r²SCAN on HSE06 geometries run on wurtzite gallium(III) nitride, missing Ga atom, charge 0, spin 3/2, about C3v symmetry, nucleus: Ga with 4 N at 1.94 to 1.96 Å, 4.93 Å from the atom with the most spin (remark: the isotropic part lacks core polarization; in a test radical the isotropic part was over 25% off the all-electron value) finished: ⁶⁹Ga isotropic hyperfine coupling = -3.40 MHz, axial hyperfine coupling constant b of ⁶⁹Ga (with A∥ = a + 2b) = -0.07 MHz
HSE06 run on InGaZnO4 (IGZO) [No. 10], complex of a Mg-for-Zn substitution and an O self-interstitial, Ga and Zn ordered in rows, charge +1, spin 1/2, about Cs symmetry, nucleus: Ga with 5 O at 1.86 to 2.21 Å, 3.57 Å from the atom with the most spin, mean of 2 alike (remark: the isotropic part lacks core polarization) finished: ⁶⁹Ga isotropic hyperfine coupling = -4.40 MHz, axial hyperfine coupling constant b of ⁶⁹Ga (with A∥ = a + 2b) = 0.32 MHz
DD-PBE0 on HSE06 geometries run on monoclinic gallium(III) oxide, complex of a N-for-O substitution and a missing Ga atom, charge +3, spin 1/2, on the Ga site with 4 O at a mean 1.84 Å and the O site with 3 Ga at a mean 1.91 Å, about Cs symmetry, nucleus: Ga with 5 O at 1.89 to 2.03 Å, 3.27 Å from the atom with the most spin, mean of 2 alike (remark: the isotropic part lacks core polarization) finished: ⁶⁹Ga isotropic hyperfine coupling = 5.56 MHz, axial hyperfine coupling constant b of ⁶⁹Ga (with A∥ = a + 2b) = 1.32 MHz